| crystal | symmetry | case | theory | remark | result |
|---|---|---|---|---|---|
| amorphous Al2O3 with 7.2 OH per nm² | - | reaction O-H* + SiMe2(C2H4CF3)(NMe2) → O-SiMe2(C2H4CF3)* + HNMe2 (SiMe2(C2H4CF3)(NMe2) = (dimethylamino)dimethyl(3,3,3-trifluoropropyl)silane), 1.11 nm² cell | optB88-vdW//r2SCAN+rVV10 | not checked against measurements; one patch of a glass that a learned potential made; the slab has a lower form | ΔE_rxn (separated reactants → separated products) -1.33 eV |
| SiCl2 adsorbed on β-Si3N4(0001) with 6.0 NH2 and 6.0 NH per nm² | - | coverage 0.67 per nm², intact | r2SCAN+rVV10 | at best metastable, as a reacted form is lower in r2SCAN+rVV10 | shortest Si-N bond length between adsorbate and surface 1.93 Å; largest Δd(Si-Cl) on adsorption 0.101 Å |
| pair of neutral V and Te atoms in vacuum | - | lowest-energy state found, zero impact parameter, as a function of c.m. collision energy | scalar-relativistic r2SCAN | not checked against measurements | apsis of the collision at 300 eV 0.863 Å; apsis of the collision at 1000 eV 0.613 Å; apsis of the collision at 3000 eV 0.4305 Å |
| wurtzite AlN co-doped with Ca (16.7% of cation sites) and Ti (16.7% of cation sites) | - | (0001)-oriented film at -1% biaxial strain, single Al32Ca8Ti8N48 special quasirandom structure | r2SCAN | not checked against measurements | stiffened longitudinal acoustic velocity along c 9.05 km/s |
| wurtzite AlN | P63mc | Ta on Al's site | r2SCAN with HSE06 band edges | - | ZPL for capture of a valence-band hole (initial charge state +1) 3.44 eV; reorganization energy for hole capture by the q = +1 defect 0.83 eV; mean phonon energy of the q → q + 1 hole-capture transition with q = +1 86 meV; Huang–Rhys factor S (lower bound, hole capture, q = +1) 9.6; classical barrier height Eb for nonradiative h⁺ capture at q = +1 2.07 eV; free-to-bound emission linewidth at 300 K (hole capture in charge state +1) 0.65 eV |
| gas-phase reaction NI → N + I | - | - | a collision-limit estimate on CCSD(T)//PBE0-D3(BJ) | not checked against measurements | log10 k∞ (s⁻¹), upper bound, 200 °C -1.5; log10 k∞ (s⁻¹), upper bound, 300 °C 1.3; log10 k∞ (s⁻¹), upper bound, 400 °C 3.3 |
| amorphous indium gallium zinc oxide with an atomic ratio of In:Ga:Zn = 10:1:1 | - | In atom (with a share of the trapped electrons; neighbours O at 2.20, 2.20, 2.25 and 2.31 Å; nearest metal In at 2.99 Å; 1.68 Å from the defect) at an O vacancy (charge 0; the missing O was bonded to 3 In; nearest metals In at 1.7 Å, In at 2.1 Å, In at 2.1 Å, In at 3.1 Å and In at 3.6 Å) | r2SCAN | a learned potential made the glass | ns(defect) − ns(no defect) within the same atom's sphere 0.14 |
| reaction Br2 + Al(OH)2(SbH2)(H2O) → SbH2Br + AlBr(OH)2(H2O) in aqueous solution | - | pure water as a continuum only, non-dissociated solutes at 1 mol/L | LC-ωPBE-D3(BJ)/SMD//B3LYP-D4 | checked against only a few measurements | ΔG_rxn at 25 °C -308.3 kJ/mol |